Computed values

clean Si(111)-(2×2) with adatoms, reaction SiH2Cl2(g) → SiH2Cl* + Cl* (dissociative adsorption; SiH2Cl goes to the Si rest atom and Cl to the Si adatom) at an adatom and the nearest rest atom (bare Si and bare Si), 1.54 nm² slab cell by r²SCAN+rVV10 -> transition-state interatomic distance of the Si–Si bond made in the reaction 2.59 Å, d(Cl–Si) at the TS (bond formed) 3.45 Å, transition-state interatomic distance of the Si–Cl bond broken in the reaction 2.16 Å, lower-bound estimate of the transition structure's imaginary frequency 54 cm-1